First-principles data

P42/n Zr3Si(110) on Ia-3 Gd2O3(110) by r²SCAN+rVV10 with HSE06 band edges (remark: this method failed a lab check: a barrier's change between two metals on one substrate; 4f levels left out) -> Schottky barrier to the conduction band 1.25 eV, Schottky barrier to the valence band 4.14 eV
film of rhombohedral SrCN₂(01-12) on hexagonal SrCuAs(10-10) by r²SCAN+rVV10 -> interface separation energy 0.51 J/m2, minimum atom–atom distance between film and substrate 2.04 angstrom, interface dipole potential step ΔV -1.05 eV
P-4m2 AlGaAs2(100) [zincblende (110)] on P-4m2 AlInP2(112) [zincblende (110)], fit 3 by r²SCAN+rVV10 with HSE06 band edges (remark: not checked against measurements) -> valence band offset E_v(AlGaAs₂) − E_v(AlInP₂) 0.45 eV, conduction band offset E_c(AlGaAs₂) − E_c(AlInP₂) 0.01 eV
InₓAl₁₋ₓN (x = 0.125)/AlN heterostructure on GaN(0001) by HSE06 with spin–orbit coupling -> conduction band offset E_c(AlN) − E_c(In₀.₁₂₅Al₀.₈₇₅N) 0.763 eV, computed E_g(In₀.₁₂₅Al₀.₈₇₅N) 4.338 eV, computed E_g(AlN) 5.080 eV
Fd-3m MgCu2(111) on Fm-3m BaF2(111) by r²SCAN+rVV10 -> minimum atom–atom distance between film and substrate 2.00 angstrom, interface dipole potential step ΔV 1.66 eV
film of hexagonal Zr(10-10) on monoclinic CuAl(10-1) by r²SCAN+rVV10 -> interface separation energy 3.59 J/m2, minimum atom–atom distance between film and substrate 2.60 angstrom, Φ(Zr) − Φ(CuAl) -0.79 eV
R32 Ni3Se2(10-11) on Amm2 La4O4Se3(100) by r²SCAN+rVV10 (remark: this method failed a lab check: work of separation) -> interface separation energy 0.72 J/m2
Hf₂Ga₃/Ge(111) interface by r²SCAN with HSE06 band edges (remark: this method failed its lab check) -> Schottky barrier to the conduction band 0.57 eV, Schottky barrier to the valence band 0.08 eV
film of SiO₂(001) (P4₁2₁2) on tetragonal MoO₂(001) by r²SCAN+rVV10 (remark: this method missed its lab check) -> out-of-plane high-frequency dielectric constant of the film 2.25
F-43m InAs(110) on R-3m RbDyS2(10-14) by r²SCAN+rVV10 with HSE06 band edges (remark: 4f levels left out) -> valence band offset E_v(InAs) − E_v(RbDyS₂) 1.22 eV, conduction band offset E_c(InAs) − E_c(RbDyS₂) -1.63 eV
cubic PtAl(100)/cubic GeTe(100) stack by r²SCAN+rVV10 with HSE06 band edges (remark: this method failed a lab check: a barrier's change between two metals on one substrate) -> Schottky barrier to the conduction band 0.38 eV, Schottky barrier to the valence band -0.10 eV
Nb₃Mo deposited on amorphous ZrO₂ by r²SCAN with HSE06 band edges (remark: a learned potential made the glass; doubtful) -> Schottky barrier to the valence band 3.967 eV
film of cubic ScPd₃(100) on monoclinic ZrO₂(111) by r²SCAN+rVV10 (remark: this method failed a lab check: work of separation) -> interface separation energy 1.70 J/m2
bilayer with PtTe₂ on top of PdSe₂ by HSE06 with r²SCAN's spin-orbit shift -> computed E_g(PdSe₂) 2.252 eV, computed E_g(PtTe₂) 0.646 eV
Mo5Si3 on Si(111), with segregated P by r²SCAN -> interfacial energy γ 1.13 J/m2
film of rhombohedral YOF(0001) on MoS₂ monolayer by r²SCAN+rVV10 (remark: this method missed its lab check) -> out-of-plane high-frequency dielectric constant of the film 3.11